DFT results

Q: What does r2SCAN+rVV10, from the elastic constants give for zincblende AlP (#216)?
A: The polycrystalline longitudinal sound velocity is 8.24 km/s, the transverse elastic wave velocity v_t of the polycrystalline material is 4.66 km/s and the Debye characteristic temperature from elastic data is 560 K.
In the lab, it shows a Debye temperature of 687 K (300 K).